DFT results

| crystal | case | functional | remark | result |
|---|---|---|---|---|
| H2S on non-hydrogen-terminated diamond(100)(2×1) with symmetric dimer rows | coverage 0.99 per nm², reacted: split into SH (on C) and H (on C), 1 S-H bond opened | r2SCAN+rVV10 | this method missed its lab check; other products may be lower | reactive adsorption energy from the gas (negative if exothermic) -3.10 eV |
| fluorinated α-Al2O3(0001) with 15.3 F/nm² | reaction AlBr* + F* + SiBr4(g) → AlBr2* + SiFBr3(g) at a top Al atom (originally bonded to 3 O and 3 F), 1.37 nm² supercell | HSE06-D3(BJ)//r2SCAN+rVV10 | not checked against measurements; a state may be metastable | reaction energy of the ligand's uptake 1.09 eV |
| Ru at the Σ9 (221)[1-10] symmetric tilt boundary in body-centred cubic Mo | Mo-site substitution, solute areal density 1.12 nm⁻² | r2SCAN | - | shortest Ru-Mo distance 2.40 Å; Bader charge of the Ru solute -0.98 e; expansion normal to the boundary, relative to the clean one -0.02 Å |
| oxygen vacancy near the interface of silicon (001) with SiO2 | 0.0 Å into the Si from interface 1, total charge 0, reaction: Si-Si + H2 → Si-H + H-Si | r2SCAN+rVV10 | one path at one site in one model; not checked against measurements | energy of the transition state relative to the neutral site alone and H2 in the gas 2.22 eV |